RuCoNi2Si8 (Cm, no. 8), +5.4% shear strain between [100] and [010] by PET-OMat-S (machine-learned potential) => E_strained − E_unstrained 5.081 meV/atom, shear stress 2.244 GPa
rubidium hexafluoronickelate(IV) (Fm-3m, no. 225), +1% biaxial strain in the (001) plane by PET-OMat-S+D3(BJ) (machine-learned potential) => E_strained − E_unstrained 0.319 meV/atom, avg. in-plane stress (+ = tension) 0.309 GPa
rutile-type zirconium oxide, +2.4% biaxial strain in the (001) plane by PET-MAD-S 1.6 (machine-learned potential) => E_strained − E_unstrained 14.41 meV/atom, avg. in-plane stress (+ = tension) 7.302 GPa
SnSSe (P2/m), +3% uniaxial strain along [001] by r2SCAN+D3(BJ)-ATM => E_strained − E_unstrained 7.254 meV/atom, axial stress under uniaxial loading (tensile positive) 3.064 GPa
Al4SbPAs2 (Pm, no. 6), -1% biaxial strain in the (001) plane by GGA-PBE => E_strained − E_unstrained 2.248 meV/atom, avg. in-plane stress (+ = tension) -1.488 GPa
MgFeO3 (R-3, no. 148), -1% biaxial strain in the (0001) plane by SevenNet-l3i5 (machine-learned potential) => E_strained − E_unstrained 1.490 meV/atom, avg. in-plane stress (+ = tension) -2.269 GPa
lithium niobite (P6_3/mmc, no. 194), +1% biaxial strain in the (0001) plane by MACE-MPA-0 (machine-learned potential) => E_strained − E_unstrained 2.871 meV/atom, avg. in-plane stress (+ = tension) 4.492 GPa
BaSrTa2O6 (Amm2, no. 38), +0.8% uniaxial strain along [100] by GGA-PBE => E_strained − E_unstrained 0.588 meV/atom, axial stress under uniaxial loading (tensile positive) 1.883 GPa